Formula & Symmetry & observed & Functional & Bulk modulus [GPa] \\
\hline
Sr2RuZrO6 & P4/mmm & - & MACE-MPA-0 (machine-learned potential) & 156 \\
rhombohedral graphite (C) & R-3m & C (diamond, Fd-3m): bulk modulus 443 GPa (polycrystal, CVD diamond) & DFT-LDA & 162 \\
Mg7 Se1 Te6 & R-3m, rhombohedral & - & PET-OMAD-S (machine-learned potential) & 50 \\
Ag1 F2 Na1 & P4/mmm, tetragonal & - & PET-MAD-S 1.6 (machine-learned potential) & 60 \\